{"compound": "C₃≡Si• defect near the nitrided SiO₂/4H-SiC interface on the (0001) and (000-1) faces", "system": "0.7 Å into the 4H-SiC from interface 1, the Si face, (0001), of 4H-SiC against nitrided SiO2, total charge 0, reaction: Si-H → H in one of that atom's back bonds", "method": "r2SCAN", "remark": "one path at one site in one model; only H's modes are counted; the same calculation in HSE06 missed its lab check", "zero-point correction to the forward barrier (with hydrogen) [eV]": -0.066, "zero-point correction to the forward barrier (with deuterium) [eV]": -0.047, "zero-point correction to the reverse barrier (with hydrogen) [eV]": -0.088, "zero-point correction to the reverse barrier (with deuterium) [eV]": -0.063, "zero-point correction to the reaction energy (with hydrogen) [eV]": 0.023, "zero-point correction to the reaction energy (with deuterium) [eV]": 0.016}
{"compound": "the aqueous oxidation of the Si-Ge bond of SiH2(OH)-GeH3 (a cluster model of SiGe) by H2O2 with NH3", "system": "3 further explicit waters, etchant at 1 mol/L, its parts already together, multistep oxidation", "method": "ωB97M-V/SMD//B3LYP-D4", "remark": "this method missed its lab check", "electronic energy of the reactant complex relative to the separated reactants [kJ/mol]": -39.9, "electronic energy of the first transition state relative to the separated reactants (Si-O forms and H transfer) [kJ/mol]": -13.7, "electronic energy of the intermediate relative to the separated reactants (adduct) [kJ/mol]": -39.0, "electronic energy of the second transition state relative to the separated reactants (Ge-O forms, Si-Ge breaks, O-O breaks and H transfer) [kJ/mol]": -19.3, "electronic energy of the product complex relative to the separated reactants [kJ/mol]": -504.3}
{"compound": "sulfur-doped 4H-SiC (P6_3mc) containing 3.0×10²¹ cm⁻³ of substitutional S_Si (6.25% of that sublattice)", "system": "periodic array of neutral dopants, site beside 4 C (quasi-cubic), at the undoped r2SCAN lattice, site symmetry m, no spin-orbit coupling", "method": "LAK on r2SCAN geometries", "remark": "not checked against measurements", "shift on doping of the fourth-lowest level into which the conduction band edge splits [eV]": 0.227, "spectral weight of the fourth-lowest level into which the conduction band edge splits [%]": 13}
{"compound": "gaseous Ni(N(CH3)2)(acac)", "system": "acac: acetylacetonate", "method": "r2SCAN-D4//ωB97X-D3(BJ)", "remark": "the singlet is spin-contaminated, so the true gap may be twice this", "energy of the singlet relative to the triplet [kJ/mol]": 22.3}
{"compound": "breaking of the Ge-O bond in a cluster model of SiGe, Ge(SiH₃)₃-OH, on reaction with HF in the aqueous phase", "system": "3 further explicit waters, etchant at 1 mol/L, direct path with no adduct", "method": "r2SCAN-D4/SMD//B3LYP-D4", "remark": "this method missed its lab check", "Gibbs energy of the reactant complex relative to the separated reactants (25 °C) [kJ/mol]": 14.4, "Gibbs energy of the transition state relative to the separated reactants (Ge-F forms, Ge-O breaks and 4 H transfers, 25 °C) [kJ/mol]": 60.8, "Gibbs energy of the product complex relative to the separated reactants (25 °C) [kJ/mol]": 8.9}
{"compound": "hydroxylated monoclinic ZrO2(-111), with 4.5 bridging OH per nm²", "system": "surface Zr atom (bonded to 6 O, and to N of the adsorbate; 1.5 Å below the adsorbate-free surface's top heavy atom) beside the adsorbed product of the step O-Zr(C5H5)(NMe2)2* + O3 → O-Zr(C5H5)(NMe2)(NMeCH2-OOOH)* (earlier: ZrCp(NMe2)3 binds at O-H and loses NMe2 as HNMe2), coverage 0.75 per nm²", "method": "PBEsol ΔSCF on r2SCAN+rVV10 geometries", "remark": "its lab check passed, but had no case like this; the product may have lower forms; less sure for a transition metal in a compound", "core-level Zr 3d5/2 binding-energy shift (relative to the substrate's own line) [eV]": -0.22}
{"compound": "amorphous In-Ga oxide (In:Ga = 1:5)", "system": "O atom (bonded to 3 Ga; 3.60 Å from the defect) at interstitial H (charge -1; as a hydroxyl; nearest metals Ga at 2.5 Å, In at 2.7 Å, Ga at 2.7 Å, Ga at 2.9 Å and Ga at 2.9 Å)", "method": "r2SCAN", "remark": "not checked against measurements; a learned potential made the glass; metals trap two of the electrons, and in HSE06 such forms are almost never as stable as charge +1; without the cell's charged background, about 0.2 eV higher per unit of positive charge; with the core hole its sign may differ", "initial-state O 1s binding-energy shift (relative to its element's mean in the defect-free film) [eV]": 0.41, "initial-state O 1s binding-energy shift (relative to the same atom without the defect) [eV]": 0.00}
{"compound": "Mg substituting for Ti in amorphous Ti₃₅Al₁₅N₅₀", "system": "mean over sites", "method": "PBEsol on r2SCAN geometries", "remark": "not checked against measurements; a learned potential made the glass", "substitution energy (against bulk Mg and bulk Ti) [eV]": 1.32}
{"compound": "ZB ZnS(110) at a coverage of 1 H₂S per top-layer Zn (2/3 as H₂S*, 1/3 as SH* + H*)", "system": "band of the scissor of SH2 bonded to Zn (3 modes per cell) at the reacting site before the step S-H* + HfCl4 → S-HfCl3* + HCl, 1.2 nm² cell", "method": "r2SCAN+rVV10", "harmonic wavenumber of the band's lowest mode [cm-1]": 1156, "harmonic wavenumber of the band's highest mode [cm-1]": 1177}
{"compound": "SiO₂(101) (α-cristobalite, 4.9 single silanols/nm²)", "system": "band of the twist of CH2 bonded to C and Mo (mixed with the rock of CH3 bonded to C; one mode per cell) at the reacting site after the step O-MoCl4* + AlEt3 → O-MoEtCl3* + AlEt2Cl (earlier: MoCl5 binds at O-H and loses Cl as HCl), 1.6 nm² cell", "method": "PBEsol", "remark": "not checked against measurements; another conformer than in r2SCAN+rVV10; the product may have lower forms", "infrared intensity (per cell, field normal to the surface) [km/mol]": 5.0}
{"compound": "clean CoSi₂(111) (Si-Co-Si trilayer at the surface) after uptake of 12.8 Cl/nm²", "system": "1.10 nm² cell", "method": "r2SCAN+rVV10", "remark": "a rebuilt layer, which a real surface needn't reach", "work function [eV]": 5.34, "change in work function from the unmodified surface [eV]": 0.01}
{"compound": "clean (001) surface of monoclinic HfO₂", "system": "ordered monolayer of the thiol C11H22S (R-SH → RS* + H*, R = undec-10-enyl, H* on a surface anion), 3.79 molecules per nm², 1 per cell", "method": "r2SCAN+rVV10 on rev-vdW-DF2 geometries", "remark": "this kind of calculation missed its lab check; such changes were mostly too negative; the surface may rebuild to a lower form", "change in work function on coating (the step in the vacuum level, with no band bending) [eV]": -0.16}